First-principles data

- amorphous HfO2 surface with an OH density of 6.7 nm⁻², reaction C6H15OSi* + H2O → C6H16OSi + OH* at a full inhibitor layer of butyl(dimethylamino)dimethylsilane (bound by SiMe2(nBu)(NMe2) + H* → SiC6H15* + C2H7N; 2.5 per nm²), 1.19 nm² slab cell, gas phase at 10 Pa: transition-state theory on ωB97M-V//r2SCAN+rVV10 (remark: r2SCAN+rVV10 missed its lab check on layers' densities and losses; one patch of a glass that a learned potential made; other bonds change too) Arrhenius activation energy of desorption of the gaseous product (250 °C) 1.26 eV, log10 of the rate constant of desorption of the gaseous product in s⁻¹ (250 °C) 7.5